First-principles data

## Zn2Mg6CN [P4/mmm], +0.8% biaxial strain in the (100) plane
PBE+D3 results
near-Fermi-level density of states (DOS, window half-width ≈ 0.2 eV): 0.330 states/eV per atom

## InAlP2 [P-4m2]
WC results
harmonic average of the effective mass of holes over crystal directions: 0.247 m_0

## Zn4SeS3 [P-43m]
PBEsol+D3(BJ) results
cell volume per atom: 19.4 Å³ per atom

## AlSc3N4 [Cmmm]
GGA-PBE results
calculated bandgap energy: 0.30 eV

## TiHfO2S2 [Cmmm], at 16 GPa
GGA-PBE results
cell volume per atom: 14.2 Å³ per atom

## CoRuNb [Imma], +2% biaxial strain in the (100) plane
GGA-PBEsol results
cell volume per atom: 14.0 Å³ per atom

## Ga2ScB3P6 [P3m1]
PET-OMAD-S (machine-learned potential) results
minimum optical phonon frequency ω_min at the Γ point (imaginary modes negative): -55.24 cm^-1

## cubic HfO2
LDA results
relative energy vs. the Pca21 polymorph: 38.71 meV per atom

## SrMg2Bi2 [P-3m1], -2.4% uniaxial strain along [11-20]
PET-OMAD-S+D3(BJ) (machine-learned potential) results
cell volume per atom: 29.4 Å³ per atom

## SrCd [Pm-3m]
vdW-DF-cx results
near-Fermi-level density of states (DOS, window half-width ≈ 0.2 eV): 0.664 states/eV per atom
average Fermi velocity: 5.949 10⁵ m/s
direction-averaged Drude plasma frequency: 4.952 eV
product of resistivity and electron mean free path, averaged over directions: 15.00 10⁻¹⁶ Ω m²

## AlIn3B2N6 [Cm], at 5 GPa
r²SCAN results
harmonic average of the effective mass of holes over crystal directions: 0.478 m_0

## InGaN2 [R3m], +2.25% biaxial strain in the (0001) plane, other dimensions held
PET-OMat-S (machine-learned potential) results
elastic strain energy: 13.53 meV per atom
mean in-plane stress (negative in compression): 6.620 GPa

## AuSn2 [Fm-3m]
GGA-PBEsol results
K_0: 72 GPa

## RuSc2LaO6 [R3], +2.25% shear strain between [0001] and [1-100]
r²SCAN results
maximum site-projected spin moment: 0.630 μB

## IF3 [Cmc21]
GW (G₀W₀@PBE) results
calculated minimum direct energy gap: 4.877 eV

## Ga7InSe4S4 [Cm]
PET-OMAD-S+D3(BJ) (machine-learned potential) results
minimum optical phonon frequency ω_min at the Γ point (imaginary modes negative): 23.24 cm^-1

## CdHgYEr [F-43m]
GGA-PBEsol results
net spin moment: 0.62 Bohr magnetons per atom

## Co3W3GeSi2 [P-62m]
SevenNet-0 (machine-learned potential) results
shear modulus (VRH average): 47.06 GPa
VRH Young's modulus: 132.3 GPa
single-crystal elastic constant C11: 299.2 GPa
single-crystal elastic constant C12: 209.8 GPa
single-crystal elastic constant C13: 204.7 GPa
single-crystal elastic constant C33: 275.1 GPa

## AlB2N3 [Cm]
mBJ results
m_e*: 1.12 m_0

## BiAlO3 [Pmm2]
PBE+D3(BJ) results
calculated bandgap energy: 0.00 eV

## CaCl2 [Fm-3m], +1.12% shear strain between [110] and [001]
GGA-PBEsol results
remark: without LO-TO splitting
maximum zone-center phonon frequency (no LO-TO splitting): 195 cm^-1

## ScLaO3 [P3m1]
MACE-MPA-0 (machine-learned potential) results
single-crystal elastic constant C11: 78.96 GPa
single-crystal elastic constant C12: 228.8 GPa
single-crystal elastic constant C13: 89.13 GPa
single-crystal elastic constant C33: 175.2 GPa
single-crystal elastic constant C44: 6.38 GPa

## Hg2STe [P4/mmm]
LDA results
near-Fermi-level density of states (DOS, window half-width ≈ 0.2 eV): 0.417 states/eV per atom
average Fermi velocity: 6.887 10⁵ m/s
relative energy vs. the Pmmn polymorph: 60.02 meV per atom

## Ni3CuAl4 [R-3m], -1% biaxial strain in the (0001) plane
GGA-PBE results
near-Fermi-level density of states (DOS, window half-width ≈ 0.2 eV): 0.335 states/eV per atom